| Compound | System | Method | Remark | Result |
|---|---|---|---|---|
| diamond (carbon) | antimony at a substitutional site (SbC), charge 0, spin 1/2, about C3v symmetry, nucleus: C with 4 C at 1.54 to 1.55 Å, 6.13 Å from the atom with the most spin | HSE06 hybrid DFT | the cell is far too small for this state | isotropic ¹³C hyperfine coupling constant 36.0 MHz; dipolar ¹³C hyperfine coupling constant T (A∥ = a_iso + 2T) 0.03 MHz; ∫(ρ↑ − ρ↓) dV over the atom's Voronoi cell 0.006 electrons; s-orbital spin population in the atom's PAW sphere 0.004 electrons; atomic p spin population ρp (PAW sphere) 0.001 electrons |
| 4H-silicon carbide | complex of carbon on the silicon site and a fluorine dopant on a carbon site (CSi–FC), 4H polytype, charge 0, spin 1/2, on the hexagonal site of Si and the quasi-cubic site of C, about Cs symmetry, nucleus: C with 1 C at 1.57 Å and 3 Si at 1.91 to 2.00 Å, 1.57 Å from the atom with the most spin | PBEsol on HSE06 geometries | - | isotropic ¹³C hyperfine coupling constant -16.0 MHz; dipolar ¹³C hyperfine coupling constant T (A∥ = a_iso + 2T) 0.88 MHz; ∫(ρ↑ − ρ↓) dV over the atom's Voronoi cell 0.013 electrons |